{"compound": "amorphous InGaO_x (In/Ga = 1/5)", "system": "Ga atom (bonded to 5 O at 1.91 to 2.05 Å), quenched sample no. 3, free of defects", "method": "r²SCAN", "remark": "such values missed their lab check; a learned potential made the glass", "quadrupole coupling C_Q of ⁷¹Ga [MHz]": 21.8, "field-gradient asymmetry η": 0.22}
{"compound": "amorphous Ga-Zn oxide (Ga:Zn = 5:1)", "system": "Ga atom (bonded to 4 O at 1.83 to 1.87 Å) (the 3rd highest in coupling of 3 such), defect-free, quenched sample 7", "method": "r²SCAN", "remark": "such values missed their lab check; a learned potential made the glass", "quadrupole coupling C_Q of ⁷¹Ga [MHz]": -11.1, "field-gradient asymmetry η": 0.53}
{"compound": "a-Ga2O3", "system": "Ga atom (bonded to 4 O and 1 H; to 4 O without the defect; 1.76 Å from the defect) at an O vacancy holding two H (charge +2; as one H on metal and a hydroxyl; the missing O was bonded to 3 Ga; nearest metals Ga at 1.8 Å, Ga at 1.8 Å, Ga at 2.3 Å, Ga at 2.9 Å and Ga at 3.3 Å)", "method": "LAK on r2SCAN geometries", "remark": "such values missed their lab check; a learned potential made the glass", "quadrupole coupling C_Q of ⁷¹Ga [MHz]": -18.4}
{"compound": "amorphous InGaO_x (In/Ga = 1/2)", "system": "Ga atom (bonded to 5 O; 3.64 Å from the defect) at an O vacancy (charge +2; the missing O was bonded to 1 In and 2 Ga; nearest metals Ga at 2.4 Å, In at 2.5 Å, Ga at 2.5 Å, In at 3.1 Å and Ga at 3.6 Å)", "method": "LAK on r2SCAN geometries", "remark": "such values missed their lab check; a learned potential made the glass; includes a lasting rearrangement of the glass", "quadrupole coupling C_Q of ⁷¹Ga [MHz]": 15.5}